Relaxed structures from a DFT study of the step CoCp(CO)2 → Co(C5H5)(CO)* + CO* on bare Mo(110)

They can include metastable forms, forms that only their symmetry keeps from distorting, and reference structures, such as a clean host or a free molecule. Many lattices were held, and may come from another functional. Learned potentials proposed many of the starting structures, and made any amorphous part.

A slab (7 C, 1 Co, 5 H, 64 Mo and 2 O atoms), relaxed in r2SCAN+rVV10 with the first 32 atoms held:
79
Lattice="10.8912 0 0 -3.6304 10.2683 0 0 0 21" pbc="T T F"
Mo 0.908 1.284 4.75
Mo 3.63 1.284 4.75
Mo 6.353 1.284 4.75
Mo 9.076 1.284 4.75
Mo 0 3.851 4.75
Mo 2.723 3.851 4.75
Mo 5.446 3.851 4.75
Mo 8.168 3.851 4.75
Mo -0.908 6.418 4.75
Mo 1.815 6.418 4.75
Mo 4.538 6.418 4.75
Mo 7.261 6.418 4.75
Mo -1.815 8.985 4.75
Mo 0.908 8.985 4.75
Mo 3.63 8.985 4.75
Mo 6.353 8.985 4.75
Mo 0 0 6.973
Mo 2.723 0 6.973
Mo 5.446 0 6.973
Mo 8.168 0 6.973
Mo -0.908 2.567 6.973
Mo 1.815 2.567 6.973
Mo 4.538 2.567 6.973
Mo 7.261 2.567 6.973
Mo -1.815 5.134 6.973
Mo 0.908 5.134 6.973
Mo 3.63 5.134 6.973
Mo 6.353 5.134 6.973
Mo -2.723 7.701 6.973
Mo 0 7.701 6.973
Mo 2.723 7.701 6.973
Mo 5.446 7.701 6.973
Mo 0.893 1.272 9.19
Mo 3.596 1.253 9.162
Mo 6.342 1.272 9.214
Mo 9.069 1.286 9.217
Mo 0.012 3.852 9.202
Mo 2.741 3.888 9.154
Mo 5.463 3.863 9.187
Mo 8.184 3.868 9.168
Mo -0.887 6.413 9.197
Mo 1.839 6.403 9.209
Mo 4.554 6.413 9.236
Mo 7.281 6.44 9.192
Mo -1.828 8.978 9.235
Mo 0.896 8.971 9.19
Mo 3.615 8.999 9.216
Mo 6.319 8.993 9.204
Mo 4.455 2.477 11.25
Mo 0.934 5.129 11.343
Mo 9.074 5.121 11.313
Mo 0.04 7.634 11.322
Mo 2.738 7.675 11.321
Mo 8.154 7.663 11.289
Mo 5.416 7.751 11.312
Mo 8.177 0.013 11.41
Mo 10.824 0.03 11.391
Mo 1.805 2.564 11.356
Mo 7.354 2.611 11.382
Mo 9.933 2.61 11.355
Mo 6.382 5.092 11.368
Mo 3.648 5.155 11.446
Mo -0.878 10.15 11.378
Mo 1.755 10.246 11.412
C 1.365 1.196 12.719
C 5.652 3.441 12.677
O 5.2 4.614 13.139
O 1.314 0.041 13.247
Co 6.09 1.696 13.256
H 1.7 9.293 14.079
H 4.32 9.968 14.181
C 7.118 0.345 14.443
C 2.095 10.255 14.385
C 4.971 1.074 14.913
H 3.893 1.123 14.98
C 7.209 1.655 14.997
H 8.119 2.216 15.151
C 5.884 2.101 15.278
H 5.616 3.077 15.658

A slab (7 C, 1 Co, 5 H, 64 Mo and 2 O atoms), relaxed in rev-vdW-DF2 with the first 32 atoms held:
79
Lattice="10.8912 0 0 -3.6304 10.2683 0 0 0 21" pbc="T T F"
Mo 0.908 1.284 4.75
Mo 3.63 1.284 4.75
Mo 6.353 1.284 4.75
Mo 9.076 1.284 4.75
Mo 0 3.851 4.75
Mo 2.723 3.851 4.75
Mo 5.446 3.851 4.75
Mo 8.168 3.851 4.75
Mo -0.908 6.418 4.75
Mo 1.815 6.418 4.75
Mo 4.538 6.418 4.75
Mo 7.261 6.418 4.75
Mo -1.815 8.985 4.75
Mo 0.908 8.985 4.75
Mo 3.63 8.985 4.75
Mo 6.353 8.985 4.75
Mo 0 0 6.973
Mo 2.723 0 6.973
Mo 5.446 0 6.973
Mo 8.168 0 6.973
Mo -0.908 2.567 6.973
Mo 1.815 2.567 6.973
Mo 4.538 2.567 6.973
Mo 7.261 2.567 6.973
Mo -1.815 5.134 6.973
Mo 0.908 5.134 6.973
Mo 3.63 5.134 6.973
Mo 6.353 5.134 6.973
Mo -2.723 7.701 6.973
Mo 0 7.701 6.973
Mo 2.723 7.701 6.973
Mo 5.446 7.701 6.973
Mo 0.894 1.273 9.186
Mo 3.594 1.251 9.156
Mo 6.341 1.272 9.213
Mo 9.069 1.287 9.214
Mo 0.012 3.852 9.199
Mo 2.741 3.887 9.15
Mo 5.462 3.862 9.182
Mo 8.183 3.868 9.162
Mo -0.887 6.413 9.193
Mo 1.84 6.403 9.206
Mo 4.554 6.411 9.232
Mo 7.28 6.439 9.185
Mo -1.83 8.979 9.228
Mo 0.895 8.97 9.182
Mo 3.616 8.999 9.213
Mo 6.319 8.995 9.2
Mo 4.454 2.478 11.244
Mo 9.934 2.612 11.348
Mo 0.937 5.131 11.338
Mo 9.074 5.125 11.31
Mo 0.042 7.632 11.317
Mo 2.737 7.68 11.32
Mo 8.153 7.666 11.282
Mo 5.421 7.751 11.306
Mo 8.173 0.016 11.408
Mo 10.824 0.032 11.386
Mo 1.805 2.569 11.352
Mo 7.352 2.614 11.374
Mo 6.387 5.098 11.36
Mo 3.649 5.157 11.441
Mo -0.875 10.151 11.367
Mo 1.762 10.24 11.4
C 1.369 1.19 12.714
C 5.653 3.446 12.67
O 5.197 4.629 13.134
O 1.322 0.028 13.248
Co 6.094 1.69 13.25
H 1.691 9.27 14.079
H 4.328 9.937 14.177
C 7.123 0.324 14.44
C 2.093 10.239 14.385
C 4.971 1.062 14.921
H 3.886 1.113 14.997
C 7.221 1.637 15
H 8.141 2.197 15.159
C 5.894 2.089 15.288
H 5.629 3.07 15.68

A slab (7 C, 1 Co, 5 H, 64 Mo and 2 O atoms), relaxed in PBEsol with the first 32 atoms held:
79
Lattice="10.8912 0 0 -3.6304 10.2683 0 0 0 21" pbc="T T F"
Mo 0.908 1.284 4.75
Mo 3.63 1.284 4.75
Mo 6.353 1.284 4.75
Mo 9.076 1.284 4.75
Mo 0 3.851 4.75
Mo 2.723 3.851 4.75
Mo 5.446 3.851 4.75
Mo 8.168 3.851 4.75
Mo -0.908 6.418 4.75
Mo 1.815 6.418 4.75
Mo 4.538 6.418 4.75
Mo 7.261 6.418 4.75
Mo -1.815 8.985 4.75
Mo 0.908 8.985 4.75
Mo 3.63 8.985 4.75
Mo 6.353 8.985 4.75
Mo 0 0 6.973
Mo 2.723 0 6.973
Mo 5.446 0 6.973
Mo 8.168 0 6.973
Mo -0.908 2.567 6.973
Mo 1.815 2.567 6.973
Mo 4.538 2.567 6.973
Mo 7.261 2.567 6.973
Mo -1.815 5.134 6.973
Mo 0.908 5.134 6.973
Mo 3.63 5.134 6.973
Mo 6.353 5.134 6.973
Mo -2.723 7.701 6.973
Mo 0 7.701 6.973
Mo 2.723 7.701 6.973
Mo 5.446 7.701 6.973
Mo 3.595 1.249 9.136
Mo 2.746 3.889 9.126
Mo 8.186 3.869 9.137
Mo 0.893 1.271 9.156
Mo 6.339 1.271 9.189
Mo 9.068 1.287 9.19
Mo 0.013 3.851 9.174
Mo 5.465 3.862 9.156
Mo -0.887 6.412 9.169
Mo 1.841 6.401 9.181
Mo 4.556 6.412 9.207
Mo 7.282 6.441 9.16
Mo -1.832 8.978 9.203
Mo 0.891 8.969 9.161
Mo 3.612 9.001 9.191
Mo 6.314 8.995 9.175
Mo 4.458 2.471 11.199
Mo 8.152 7.664 11.227
Mo 10.819 0.031 11.331
Mo 1.807 2.567 11.292
Mo 7.357 2.627 11.317
Mo 9.939 2.609 11.297
Mo -1.812 5.122 11.252
Mo 0.938 5.131 11.282
Mo 6.387 5.099 11.308
Mo 0.04 7.631 11.26
Mo 2.734 7.673 11.262
Mo 5.418 7.751 11.25
Mo -0.893 10.152 11.321
Mo 8.165 0.018 11.364
Mo 3.658 5.151 11.383
Mo 1.749 10.234 11.358
C 1.345 1.185 12.625
C 5.675 3.442 12.6
O 5.191 4.621 13.045
O 1.309 0.017 13.154
Co 6.112 1.692 13.167
H 1.716 9.251 13.84
H 4.367 9.888 13.916
C 7.17 0.279 14.222
C 2.137 10.206 14.188
C 5.04 0.999 14.811
H 3.957 1.049 14.926
C 7.292 1.557 14.852
H 8.222 2.103 15.015
C 5.98 1.995 15.208
H 5.734 2.953 15.669
